According to r2SCAN, a dilute Ag solute in Ta (Im-3m) (remark: it replaces Ta) has a dissolution energy from the elemental solute of 0.82 eV, a dissolution enthalpy under solute-saturated conditions of 0.82 eV, a relaxation volume ΔV_rel of -1.4 Å³ per solute atom and a binding energy Eb of the most strongly bound adjacent solute–vacancy pair of 0.34 eV. At the r2SCAN level, the dilute limit of As doping in AlB2-type yttrium disilicide (remark: it replaces Si; with a chemical potential of 0.0 eV for the replaced atom) shows a dissolution energy from the elemental solute of 0.01 eV. At the r2SCAN level, the dilute limit of Al doping in anti-ThCr2Si2-type BiGd2O2 (remark: it replaces Gd; with a chemical potential of -2.88 eV for the replaced atom) shows a dissolution energy from the elemental solute of -0.34 eV. According to r2SCAN, the dilute limit of P doping in tetragonal pentatantalum trisilicide (remark: it replaces Si; with a chemical potential of -1.54 eV for the replaced atom) has a dissolution energy from the elemental solute of -1.74 eV. At the r2SCAN level, the dilute limit of Au doping in D022 titanium trialuminide (remark: it replaces Al; with a chemical potential of -0.31 eV for the replaced atom) shows a dissolution energy from the elemental solute of -0.12 eV. According to r2SCAN, the dilute limit of Cu doping in orthorhombic Nb3B3C (Cmcm) (remark: it replaces B; with a chemical potential of -0.56 eV for the replaced atom) has a dissolution energy from the elemental solute of 1.45 eV. At the r2SCAN level, the dilute limit of Ta doping in orthorhombic SnAg3 (remark: it replaces Ag; with a chemical potential of 0.0 eV for the replaced atom) shows a dissolution energy from the elemental solute of 1.47 eV. According to r2SCAN, the dilute limit of In doping in D8m pentatungsten trisilicide (remark: it replaces Si; with a chemical potential of -0.47 eV for the replaced atom) has a dissolution energy from the elemental solute of 2.24 eV. At the r2SCAN level, the dilute limit of Si doping in hexagonal Al3Ni2Y (P6/mmm) (remark: it replaces Al; with a chemical potential of -0.92 eV for the replaced atom) shows a dissolution energy from the elemental solute of -0.95 eV. According to r2SCAN, a dilute O substitutional on N in tetragonal TaTiN2 (P4/mmm) (remark: with a chemical potential of -2.33 eV for the replaced atom) has a dissolution energy from the elemental solute of -3.86 eV. At the r2SCAN level, a dilute Ti solute in L12 Ni3Pt (Pm-3m) (remark: it replaces Ni; with a chemical potential of -0.05 eV for the replaced atom) shows a dissolution energy from the elemental solute of -2.08 eV. At the r2SCAN+rVV10 level, the dilute limit of Si doping in rhombohedral In3Te4 (R-3m) (remark: it replaces In; with a chemical potential of -0.52 eV for the replaced atom) shows a dissolution energy from the elemental solute of 0.65 eV. According to r2SCAN, the dilute limit of Nb doping in hexagonal Ir3Ca5O12 (P-62m) (remark: it replaces Ir; with a chemical potential of -1.1 eV for the replaced atom) has a dissolution energy from the elemental solute of -7.94 eV. At the r2SCAN level, a dilute B substitutional on Ge in tetragonal tungsten digermanide (WGe2) (I4/mmm) (remark: with a chemical potential of 0.0 eV for the replaced atom) shows a dissolution energy from the elemental solute of 1.12 eV. At the r2SCAN level, the dilute limit of Zr doping in tetragonal GaHf2 (I4/mcm) (remark: it replaces Hf; with a chemical potential of -0.09 eV for the replaced atom) shows a dissolution energy from the elemental solute of -0.16 eV. According to r2SCAN, a dilute O solute on C's site in rock-salt NbC (Fm-3m) (remark: with a chemical potential of 0.0 eV for the replaced atom) has a dissolution energy from the elemental solute of -3.20 eV. According to r2SCAN, a dilute B solute on Ge's site in A15 Nb3Ge (Pm-3n) (remark: with a chemical potential of -1.53 eV for the replaced atom) has a dissolution energy from the elemental solute of 0.70 eV. According to r2SCAN, the dilute limit of Al doping in layered perovskite SRO214 (I4/mmm) (remark: it replaces Ru; with a chemical potential of -0.86 eV for the replaced atom) has a dissolution energy from the elemental solute of -6.54 eV. According to r2SCAN, the dilute limit of Y doping in tetragonal ScCoSr2AsO3 (P4/nmm) (remark: it replaces Sc; with a chemical potential of -4.69 eV for the replaced atom) has a dissolution energy from the elemental solute of -3.62 eV. According to r2SCAN, the dilute limit of As doping in orthorhombic InNi2La2 (Pbam) (remark: it replaces Ni; with a chemical potential of -0.35 eV for the replaced atom) has a dissolution energy from the elemental solute of -2.47 eV. According to r2SCAN, the dilute limit of Si doping in Fe2W Laves phase (remark: it replaces Fe; with a chemical potential of 0.0 eV for the replaced atom) has a dissolution energy from the elemental solute of -1.57 eV. According to r2SCAN, a dilute Sc solute in CePd2Si2 (I4/mmm) (remark: it replaces Ce; with a chemical potential of -2.6 eV for the replaced atom) has a dissolution energy from the elemental solute of -1.93 eV. At the r2SCAN level, the dilute limit of As doping in monoclinic Ti2GeSi (P2_1/m) (remark: it replaces Ge; with a chemical potential of 0.0 eV for the replaced atom) shows a dissolution energy from the elemental solute of -0.16 eV. At the r2SCAN level, a dilute O substitutional on C in hexagonal chromium gallium carbide (Cr2GaC) (P6_3/mmc) (remark: with a chemical potential of -0.15 eV for the replaced atom) shows a dissolution energy from the elemental solute of -2.44 eV. At the r2SCAN level, the dilute limit of Bi doping in hexagonal SnRhZr (P-62c) (remark: it replaces Sn; with a chemical potential of -0.77 eV for the replaced atom) shows a dissolution energy from the elemental solute of 0.13 eV. According to r2SCAN, the dilute limit of Nb doping in tetragonal Au3BaGe (P4/nmm) (remark: it replaces Au; with a chemical potential of -0.32 eV for the replaced atom) has a dissolution energy from the elemental solute of 1.07 eV. According to r2SCAN+rVV10, the dilute limit of Zr doping in rhombohedral elemental bismuth (remark: it replaces Bi) has a dissolution energy from the elemental solute of 0.65 eV, a dissolution enthalpy under solute-saturated conditions of 1.81 eV and a relaxation volume ΔV_rel of -15.6 Å³ per solute atom. According to r2SCAN, the dilute limit of Cr doping in orthorhombic LaAsS (Pnma) (remark: it replaces As; with a chemical potential of -0.42 eV for the replaced atom) has a dissolution energy from the elemental solute of 1.26 eV. At the r2SCAN level, a dilute Ti solute in Co2FeAl (Fm-3m) (remark: it replaces Fe; with a chemical potential of -0.5 eV for the replaced atom) shows a dissolution energy from the elemental solute of -1.12 eV. At the r2SCAN level, the dilute limit of La doping in D019 Mn3Ge (remark: it replaces Mn; with a chemical potential of -0.05 eV for the replaced atom) shows a dissolution energy from the elemental solute of 2.29 eV. At the r2SCAN+rVV10 level, the dilute limit of Te doping in tetragonal indium monobismuthide (InBi) (P4/nmm) (remark: it replaces Bi; with a chemical potential of -0.05 eV for the replaced atom) shows a dissolution energy from the elemental solute of -0.68 eV. According to r2SCAN, a dilute Sn solute in beta-ZrSi (Cmcm) (remark: it replaces Si; with a chemical potential of -1.24 eV for the replaced atom) has a dissolution energy from the elemental solute of 0.41 eV.